Computed values

r²SCAN+rVV10 on r²SCAN geometries gives Be_i in a-SiCN:H ([H] = 39 at.%) (charge +2, Fermi level at the gap centre, ⟨lowest-energy site⟩ averaged over the simulation cells) (remark: not checked against measurements; the glass is a bond-switching model; the glass settled further in some cells) a formation energy with μ_Be = E(bulk Be) of 1.89 eV and a solution energy with a gas-phase Be atom as reference of -2.00 eV. r²SCAN on r²SCAN+rVV10 geometries gives a C atom (in C3H9Si; bonded to 3 H and Si; C-Si 1.86 Å; one of 2 alike) of the adsorbed product of the step SiMe3(NMe2) → SiMe3* + NMe2* on clean (110) face of TiO2 in the rutile structure (areal coverage of 0.87 per square nanometer) (remark: the product may have lower forms) a ground-state QTAIM charge of C of -0.77 e, a q_Bader(C) with the core hole (hole charge included) of -1.43 e and a Bader electrons gained by the adsorbate upon core-hole creation (overestimates the charge transfer) of 0.14.